Computed values

- intermetallic CaCu2Al (space group R-3m): phonons alone in r2SCAN, at 300 K r2SCAN electron mean free path at 300 K, including any spin-orbit correction 7.2 nm, phonon-limited electrical resistivity at 300 K 21.74 μΩ·cm
- ScHfN2 (scandium hafnium nitride) (space group P4/mmm): the Boltzmann equation for a metal (on r2SCAN's electron-phonon coupling, with PBEsol's spin-orbit correction) r2SCAN electron mean free path at 300 K, including any spin-orbit correction 11.0 nm, phonon-limited electrical resistivity at 300 K 10.22 μΩ·cm, r2SCAN resistivity of a square wire of width 8 nm at 300 K, including any spin-orbit correction 19.1 μΩ·cm, Drude relaxation time at 300 K (r2SCAN, with any spin-orbit correction) 10.3 fs, ratio of worst-direction to best-direction resistivity in r2SCAN, after any SOC correction 1.09, ρ_ph(300 K) along the best-conducting direction (r2SCAN, SOC-corrected where applicable) 9.68 μΩ·cm
- intermetallic ScRh2In (space group I4/mmm): phonons alone in r2SCAN, at 300 K r2SCAN electron mean free path at 300 K, including any spin-orbit correction 21.3 nm, phonon-limited electrical resistivity at 300 K 16.22 μΩ·cm